Simulation summary

the gas-phase insertion TiI4 + GeH2 → Ti(GeH2I)I3 / transition-state theory with Eckart tunneling on CCSD(T)//ωB97X-D3(BJ) (remark: the same calculation in ωB97M-V missed its lab check on rates; in ωB97M-V at 300 °C it's limited by collisions, so only an upper bound; overstated, as the saddle lies below the reactants; may be far slower at low pressure; its basis overbinds saddles with such heavy atoms, so the barrier is probably too low) / base-10 logarithm of the limiting high-pressure rate constant k$_{∞}$ in cm³ molecule⁻¹ s⁻¹ at 100 °C: -9.6 / base-10 logarithm of the limiting high-pressure rate constant k$_{∞}$ in cm³ molecule⁻¹ s⁻¹ at 200 °C: -9.5 / base-10 logarithm of the limiting high-pressure rate constant k$_{∞}$ in cm³ molecule⁻¹ s⁻¹ at 300 °C: -9.5 / base-10 logarithm of the limiting high-pressure rate constant k$_{∞}$ in cm³ molecule⁻¹ s⁻¹ at 400 °C: -9.4
gas-phase abstraction Rh(MeCp)(chd) + NH2 → Rh(cyclo[CH2CHCHCHCHCH])(MeCp) + NH3, chd: 1,3-cyclohexadiene / transition-state theory with Eckart tunneling on ωB97M-V//ωB97X-D3(BJ) (remark: not checked against measurements; overstated, as the saddle lies below the reactants) / base-10 logarithm of the limiting high-pressure rate constant k$_{∞}$ in cm³ molecule⁻¹ s⁻¹ at 100 °C: -13.8 / base-10 logarithm of the limiting high-pressure rate constant k$_{∞}$ in cm³ molecule⁻¹ s⁻¹ at 200 °C: -13.7 / base-10 logarithm of the limiting high-pressure rate constant k$_{∞}$ in cm³ molecule⁻¹ s⁻¹ at 300 °C: -13.6 / base-10 logarithm of the limiting high-pressure rate constant k$_{∞}$ in cm³ molecule⁻¹ s⁻¹ at 400 °C: -13.5
gas-phase ligand exchange SiH3N(CH3)2 + SiH(CH3)3 → SiH4 + Si(CH3)3(N(CH3)2) / transition-state theory with Eckart tunneling on CCSD(T)//ωB97X-D3(BJ) (remark: not checked against measurements) / base-10 logarithm of the limiting high-pressure rate constant k$_{∞}$ in cm³ molecule⁻¹ s⁻¹ at 100 °C: -32.6 / base-10 logarithm of the limiting high-pressure rate constant k$_{∞}$ in cm³ molecule⁻¹ s⁻¹ at 200 °C: -29.1 / base-10 logarithm of the limiting high-pressure rate constant k$_{∞}$ in cm³ molecule⁻¹ s⁻¹ at 300 °C: -26.7 / base-10 logarithm of the limiting high-pressure rate constant k$_{∞}$ in cm³ molecule⁻¹ s⁻¹ at 400 °C: -25.1
gas-phase ligand-exchange reaction TaF$_{5}$ + In(CH$_{3}$)$_{3}$ → Ta(CH$_{3}$)F$_{4}$ + In(CH$_{3}$)$_{2}$F / transition-state theory with Eckart tunneling on PW6B95-D3(BJ)//ωB97X-D3(BJ) (remark: not checked against measurements; in ωB97M-V at 300 °C it's limited by the products' separation, so only an upper bound; overstated, as the saddle lies below the reactants) / base-10 logarithm of the limiting high-pressure rate constant k$_{∞}$ in cm³ molecule⁻¹ s⁻¹ at 100 °C: -15.0 / base-10 logarithm of the limiting high-pressure rate constant k$_{∞}$ in cm³ molecule⁻¹ s⁻¹ at 200 °C: -13.7 / base-10 logarithm of the limiting high-pressure rate constant k$_{∞}$ in cm³ molecule⁻¹ s⁻¹ at 300 °C: -12.9 / base-10 logarithm of the limiting high-pressure rate constant k$_{∞}$ in cm³ molecule⁻¹ s⁻¹ at 400 °C: -12.3